Calculated properties

With r²SCAN, we obtain for an O atom (bonded to 1 Ga and 3 Zn; 3.96 Å from the defect) at interstitial H (charge -1; as a hydroxyl; nearest metals Zn at 2.5 Å, Zn at 2.5 Å, Zn at 3.3 Å, Zn at 3.4 Å and Zn at 3.6 Å) in amorphous Ga-Zn-O with Ga:Zn = 1:5 (remark: not checked against measurements; a learned potential made the glass; it may ionize in a larger cell; metals trap two of the electrons, and in HSE06 such forms are almost never as stable as charge +1; without the cell's charged background, about 0.2 eV higher per unit of positive charge; with the core hole its sign may differ) an initial-state chemical shift of the O 1s binding energy from its mean in the defect-free film of 0.24 eV and an initial-state contribution to the O 1s binding energy shift, referenced to the same atom with no defect present of 0.01 eV.

With PBEsol, we obtain for migration of the complex of substitutional Si and a vacancy on Al sites along the Σ3 (111) symmetric tilt grain boundary about [1-10] in CsCl-structured RhAl (remark: not checked against measurements) a [1-10] migration barrier of 2.12 eV, a [11-2] migration barrier of 2.12 eV, an excess migration barrier over bulk for the easiest direction of -0.16 eV and a migration barrier in the easiest direction minus the bulk's, plus the segregation energy of -1.54 eV.

Calculations on a Zn atom (bonded to 5 O at 2.00 to 2.37 Å) in amorphous indium gallium zinc oxide with an atomic ratio of In:Ga:Zn = 2:1:3 (quenched sample no. 7, free of defects) with LAK on r²SCAN geometries (remark: such values missed their lab check; a learned potential made the glass) yield a ⁶⁷Zn quadrupolar coupling constant C_Q of -16.4 MHz.

Calculations on atomic N adsorbed on bare monoclinic ZrO2(001) (coverage 0.93 per nm²) with r²SCAN+rVV10 (remark: distant slab atoms move, so it may depend on the cell's size; the surface is metastable, as it has a lower form; a bond of the surface opens) yield a q_ads (Bader, net) of -0.50 e, a shift in the local vacuum level above the surface upon adsorption of 0.14 eV and an unsigned net spin moment of the adsorbate by Hirshfeld population analysis of 0.59 μB.

With rev-vdW-DF2, we obtain for the decomposition of Al(CH3)2Cl* to Al(CH3)2* + Cl* over aluminum-terminated RuAl(100) with preadsorbed oxygen (16.7 atoms/nm²) (in-plane cell area 1.07 nm²) (remark: this method missed its lab check on clean surfaces' barriers; the layer has a lower arrangement that the search missed; the surface itself rearranges; counts from the reactant's rearranged layer; it binds differently on the clean surface) a change in apparent activation energy relative to the clean surface, both measured from the gas phase of -1.14 eV.

Calculations on the gas-phase ligand exchange Hf(C2H5)Cl3 + Zn(C2H5)2 → Hf(C2H5)2Cl2 + Zn(C2H5)Cl with transition-state theory with Eckart tunneling on r²SCAN-D4//ωB97X-D3(BJ) (remark: not checked against measurements; a lower saddle may exist; part of the path wasn't followed, so the barrier may be higher; overstated, as the saddle lies below the reactants) yield a log10 of the high-pressure-limit rate constant (cm³ molecule⁻¹ s⁻¹) at 100 °C of -16.7, a log10 of the high-pressure-limit rate constant (cm³ molecule⁻¹ s⁻¹) at 200 °C of -16.6, a log10 of the high-pressure-limit rate constant (cm³ molecule⁻¹ s⁻¹) at 300 °C of -16.5 and a log10 of the high-pressure-limit rate constant (cm³ molecule⁻¹ s⁻¹) at 400 °C of -16.4.

With r²SCAN+rVV10//rev-vdW-DF2, we obtain for the splitting of surface-bound CH3OH into surface-bound CH3O and H on the molybdenum (321) surface already carrying 2.4 cyclopentadienyl ligands per square nanometer (in-plane cell area 1.67 nm²) (remark: not checked against measurements; the layer has a lower arrangement that the search missed) a reaction energy with each species adsorbed separately of -1.84 eV.

Calculations on the (H_i + Mg_Al) complex in rhombohedral perovskite LaAlO3 (q = 0, point group C1) with r²SCAN (remark: may depend on the cell's size and k-points) yield a bond length r(H–O) in the defect centre of 0.987 Å, a H···O distance from the defect H atom to the nearest acceptor it points toward of 1.695 Å, a bond length r(Mg–H) in the defect centre of 1.888 Å and a total magnetic moment (spin contribution) of 0 μB.

Calculations on gaseous Zn(OSiH3) (name: (siloxo)zinc) with G0W0@ωB97X-D3(BJ)//ωB97X-D3(BJ) (remark: not checked against measurements) yield an ionization energy of occupied level 1, counted from the highest, degenerate levels grouped of 9.0 eV, an ionization energy of occupied level 2, counted from the highest, degenerate levels grouped of 10.8 eV, an ionization energy of occupied level 3, counted from the highest, degenerate levels grouped of 11.0 eV, an ionization energy of occupied level 4, counted from the highest, degenerate levels grouped of 12.9 eV, an ionization energy of occupied level 5, counted from the highest, degenerate levels grouped of 12.9 eV and an ionization energy of occupied level 6, counted from the highest, degenerate levels grouped of 13.6 eV.

Calculations on an H atom (of a hydroxyl; nearest O at 0.969 and 2.46 Å; its O has Ga at 2.16 Å (which has 5 O), In at 2.20 Å (6 O), In at 2.20 Å (6 O); H at 2.05 Å) at an O vacancy holding two H (charge +2; as one H on metal and a hydroxyl; the missing O was bonded to 4 In; nearest metals In at 2.1 Å, In at 2.5 Å, In at 2.6 Å, In at 3.1 Å and In at 3.7 Å) in amorphous indium gallium zinc oxide with an atomic ratio of In:Ga:Zn = 3:1:1 with HSE06 on r²SCAN geometries (remark: such values missed their lab check, which had only other elements; a learned potential made the glass) yield a C_Q(²H) of 0.288 MHz and an EFG asymmetry parameter η of 0.03.

Calculations on the water-induced splitting of the Si–N linkage of Si(NH2)3-NH2 (a molecular model of silicon nitride) in aqueous media (1 extra explicit H2O, pure water with no added etchant, stepwise via adduct) with LC-ωPBE-D3(BJ)/SMD//B3LYP-D4 (remark: this method missed its lab check; ωB97M-V's Si-N barriers are far below those from measured etch rates) yield a Gibbs free energy barrier at 25 °C (largest rise from the reactants or any preceding minimum) of 87.2 kJ mol⁻¹ and a log10 k (Eyring, per bond, k in s⁻¹, 25 °C, pure water) of -2.5.

Calculations on the reaction AlCl3 → AlCl2* + Cl* (dissociative adsorption) on bare Co(0001) (0.84 nm² cell) with RPBE//r²SCAN+rVV10 (remark: not checked against measurements) yield an energy of adsorption before reaction, with negative values for bound states of -0.58 eV and a reaction energy at the most stable site found, from separated reactants to product of -0.65 eV.